First-principles data

| Formula | Symmetry | Case | Theory | Result |
|---|---|---|---|---|
| In5AlN3As3 | P3m1 | on the lattice of In5AlN3P3 | MS-B86bl | DOS near E_F (about ±0.4 eV) 0.080 states/eV per atom |
| Co2TiGe | Pm-3m, no. 221 | - | r²SCAN+rVV10 | DOS near E_F (about ±0.4 eV) 0.356 states/eV per atom; spin polarization P close to the Fermi level 80.01 %; max. atomic spin moment m_s 1.199 μ_B |